DFT (LDA) gives trigonal CoIr₂In₃ in #164 a net magnetic moment μ of 0.11 μ_B/atom.